compound & symmetry & functional & formation energy per atom [eV/atom] \\
\hline
cubic HfFe$_{4}$Pd & No. 216 & DFT (LDA) & -0.28 \\
Hf2CrNi & P4/mmm & SevenNet-0 (machine-learned potential) & -0.31 \\
CdHgO2 & I-42d & DFT (PBEsol) & -0.62 \\
tetragonal Pb$_{3}$CdSe$_{4}$ & No. 139 & SG4 & -0.48 \\